Si (Fd-3m, cubic), Sb on Si's site at the 30° Shockley partial, Burgers vector 1/6⟨112⟩, line along ⟨110⟩, glide plane (111), core structure: glide set, with its core atoms paired along the line, one defect per 15.4 Å of line | DFT-r2SCAN | nearest-neighbor distance of Sb at the dislocation core, charge state +1: 2.59 Å | Loewdin partial charge of the antimony atom at the dislocation core, for overall defect charge +1: 0.29 e | distance of the lowest-energy site from the dislocation core centre, charge state +1: 1.9 Å | excess Voronoi volume of its most stable site in the clean dislocation core, for charge state +1: 8.2 %
incoming C atom adsorbed on Ru(0001) with 5.9 CO per nm² already on the surface, cell cross-section 1.02 nm^2 | rev-vdW-DF2 | net atoms-in-molecules (AIM) charge of the adsorbate: -0.60 e | Δφ on adsorption: 0.03 eV | maximum harmonic vibrational wavenumber of the adsorbate: 579 cm^-1
amorphous In-Ga-Zn oxide (In:Ga:Zn = 10:1:1), O atom (neighbours In at 2.16 Å (which has 5 O), In at 2.16 Å (6 O), In at 2.19 Å (5 O), In at 2.29 Å (5 O)), defect-free, quenched sample 3 | DFT-r2SCAN (remark: not checked against measurements; a learned potential made the glass) | initial-state O 1s core-level binding energy shift relative to the O average in the defect-free film: 0.02 eV
the gas-phase dissociative electron attachment e⁻ + GeH3F → GeH3 + F⁻ | ωB97M-V//ωB97X-D3(BJ) (remark: not checked against measurements) | thermochemical threshold at 0 K: 1.99 eV